{"formula": "V₂PdZnO₆", "sg": "#1", "xc": "r²SCAN+U", "mass per unit volume [g/cc]": 5.71, "formation energy ΔE_cp relative to the most competing phases [meV per atom]": 58, "D(E_F) [per eV per atom]": 0.09}
{"formula": "Mo₃Ge₂", "sg": "#139", "xc": "r²SCAN", "mass per unit volume [g/cc]": 9.41, "formation energy ΔE_cp relative to the most competing phases [meV per atom]": 121, "cohesion energy [eV/atom]": 4.96, "D(E_F) [per eV per atom]": 0.44}
{"formula": "BeCo₂", "sg": "#139", "xc": "r²SCAN", "mass per unit volume [g/cc]": 7.52, "formation energy ΔE_cp relative to the most competing phases [meV per atom]": 7, "cohesion energy [eV/atom]": 4.53, "D(E_F) [per eV per atom]": 0.62}
{"formula": "CuIn2WO4", "sg": "P-1", "xc": "r²SCAN", "mass per unit volume [g/cc]": 7.15, "formation energy ΔE_cp relative to the most competing phases [meV per atom]": 61, "cohesion energy [eV/atom]": 5.02, "D(E_F) [per eV per atom]": 0.09}
{"formula": "Ga₂GeTe₄", "sg": "#62", "xc": "r²SCAN+rVV10", "mass per unit volume [g/cc]": 5.81, "formation energy ΔE_cp relative to the most competing phases [meV per atom]": 116, "cohesion energy [eV/atom]": 3.05, "D(E_F) [per eV per atom]": 0.11}
{"formula": "YRu3P4", "sg": "P-1", "xc": "r²SCAN+rVV10", "mass per unit volume [g/cc]": 7.01, "formation energy ΔE_cp relative to the most competing phases [meV per atom]": 65, "cohesion energy [eV/atom]": 5.74, "D(E_F) [per eV per atom]": 0.25}
{"formula": "CuMgNiCoSe4", "sg": "P3m1", "xc": "r²SCAN+rVV10", "mass per unit volume [g/cc]": 5.67, "formation energy ΔE_cp relative to the most competing phases [meV per atom]": 72, "cohesion energy [eV/atom]": 3.88, "D(E_F) [per eV per atom]": 0.25}
{"formula": "Co₂FeMo₆B₆", "sg": "#71", "xc": "r²SCAN", "mass per unit volume [g/cc]": 8.83, "formation energy ΔE_cp relative to the most competing phases [meV per atom]": 27, "cohesion energy [eV/atom]": 6.11, "D(E_F) [per eV per atom]": 0.46}
{"formula": "MoFeCsO₅", "sg": "#62", "xc": "r²SCAN+U", "mass per unit volume [g/cc]": 3.56, "formation energy ΔE_cp relative to the most competing phases [meV per atom]": 48}
{"formula": "CuAgBaGeSe₄", "sg": "#82", "xc": "r²SCAN+rVV10", "mass per unit volume [g/cc]": 5.75, "cohesion energy [eV/atom]": 3.87}
{"formula": "Ti₄CO₂", "sg": "#65", "xc": "r²SCAN+rVV10", "mass per unit volume [g/cc]": 5.16, "formation energy ΔE_cp relative to the most competing phases [meV per atom]": 63, "cohesion energy [eV/atom]": 6.69, "D(E_F) [per eV per atom]": 0.63}
{"formula": "In₂Ge₃Sb₂", "sg": "#143", "xc": "r²SCAN+rVV10", "mass per unit volume [g/cc]": 5.63, "formation energy ΔE_cp relative to the most competing phases [meV per atom]": 107, "cohesion energy [eV/atom]": 3.30, "D(E_F) [per eV per atom]": 0.09}
{"formula": "InPt₂Sb", "sg": "#187", "xc": "r²SCAN+rVV10", "mass per unit volume [g/cc]": 12.92, "cohesion energy [eV/atom]": 4.98, "D(E_F) [per eV per atom]": 0.357}
{"formula": "BiPt₄Sc₄Sb₃", "sg": "#215", "xc": "r²SCAN", "mass per unit volume [g/cc]": 9.79, "formation energy ΔE_cp relative to the most competing phases [meV per atom]": 2, "cohesion energy [eV/atom]": 5.31}
{"formula": "MoPdBa₂Te₄", "sg": "#1", "xc": "r²SCAN", "mass per unit volume [g/cc]": 5.91, "formation energy ΔE_cp relative to the most competing phases [meV per atom]": 83, "cohesion energy [eV/atom]": 4.01, "D(E_F) [per eV per atom]": 0.16}
{"formula": "InSe (indium monoselenide)", "sg": "#12", "experimental value": "InSe (phase not stated): density = 5.55 g/cm³", "xc": "r²SCAN+rVV10", "mass per unit volume [g/cc]": 4.82, "formation energy ΔE_cp relative to the most competing phases [meV per atom]": 44, "cohesion energy [eV/atom]": 3.28}